First-principles data

| crystal | space group | system | functional | remark | result | lab value |
|---|---|---|---|---|---|---|
| MoN2W | P-3m1, #164 | - | DFT-PBE | doubtful: it includes the strain energy of another functional's geometry | ΔH_f -0.30 eV atom⁻¹ | - |
| BaS2 (barium disulfide) | C2/c, #15 | +2% biaxial strain in the (001) plane | WC | - | strain energy 3.861 meV/atom; avg. in-plane stress (+ = tension) 1.054 GPa | - |
| CdHgSSe | R3m, #160 | +2.4% uniaxial strain along [0001] | DFT-PBEsol | - | calculated E_gap 0.00 eV | - |
| Mn2Te3Zn | P-3m1, #164 | -1.5% uniaxial strain along [0001] | DFT (LDA) | - | density of states within about 0.2 eV of the Fermi energy 0.695 states/eV per atom; spin polarization around the Fermi energy -34.14 %; maximum atom-resolved spin moment 3.395 μ_B; strain energy 0.871 meV/atom; uniaxial stress (tension positive) -0.893 GPa | - |
| LiCl | P63mc | - | DFT-PBE | - | calculated minimum vertical band gap 5.884 eV | LiCl (NaCl structure, Fm-3m): band gap 9.5 eV (approximate value) |
| GeSi2 | C2/m, #12 | - | DFT-PBEsol | doubtful | electron effective mass m* 0.28 m_e | - |
| 2H-gallium(III) arsenide | - | +1.5% uniaxial strain along [0001], other dimensions held | HSE06@PBE | - | calculated minimum vertical band gap 0.918 eV | unstrained GaAs (zincblende, F-43m): band gap 1.43 eV |
| AlCTi2 MAX phase | - | at 3 GPa | DFT-PBE | - | a-axis length 3.047 Å; cell length c 13.64 Å; theoretical density 4.081 g cm⁻³; mean nearest-neighbour (NN) spacing 2.291 Å; average distance from the Ti site to its 3 nearest neighbors 2.100 Å | AlCTi2 (211 MAX phase, P63/mmc) at ambient pressure: density 4.1 g/cm³; AlCTi2 (P63/mmc) at ambient pressure: a = 3.058, c = 13.649 Å (polycrystal) |
| NbP3Ta2 | Ima2, #46 | - | DFT (LDA) | - | ΔH_f -0.43 eV atom⁻¹ | - |
| C6Cr2HfTa3 | C2, #5 | spins ferromagnetic | DFT-r2SCAN | - | net magnetic moment μ 0.41 μ_B/atom | - |
| MgO2Sn | P4mm, #99 | - | DFT (LDA) | - | cell volume per atom 16.9 Å³/atom | - |
| SiSn | Imm2 | - | DFT-PBEsol | - | G_Hill 34.71 GPa; Young's modulus (Voigt–Reuss–Hill average) 87.32 GPa; isotropic Poisson ratio (VRH) 0.258; Vickers hardness predicted by an empirical model 5.241 GPa; longitudinal wave speed c_L in a polycrystal 4.836 km/s; transverse sound velocity v_t of the polycrystalline aggregate 2.762 km/s | - |
| CoGeIrSi | P21, #4 | -1% uniaxial strain along [001] | DFT-r2SCAN | - | cell volume per atom 12.9 Å³/atom | - |
| GeN2OSi | P21, #4 | - | DFT-PBE | - | electron effective mass m* 0.42 m_e | - |
| AlGaP2 | P-4m2, #115 | - | PET-OMAD-S (machine-learned potential) | - | elastic modulus C44 56.55 GPa; isotropic Poisson ratio (VRH) 0.271; Vickers hardness predicted by an empirical model 6.574 GPa; longitudinal wave speed c_L in a polycrystal 6.533 km/s; transverse sound velocity v_t of the polycrystalline aggregate 3.662 km/s; θ_D from elastic constants 444.9 K | - |
| Ta2CuAl | Pmmm | - | DFT-PBEsol | - | density of states within about 0.2 eV of the Fermi energy 0.533 states/eV per atom; avg. Fermi velocity v_F 4.119 10⁵ m/s | - |